{"compound": "bare Ru(0001)", "system": "reaction Ru(tmm)(CO)3 → Ru(tmm)(CO)2* + CO* (Ru(tmm)(CO)3 = tricarbonyl(trimethylenemethane)ruthenium) at a full inhibitor layer of C6H6 (bound by C6H6 → C6H6*; 2.5 per nm²), 1.57 nm² cell", "method": "r2SCAN+rVV10", "remark": "includes a rearrangement of the surface; the inhibitors move aside, over an unknown barrier", "Bader charge on the reacting C atom in the transition state [e]": 0.56}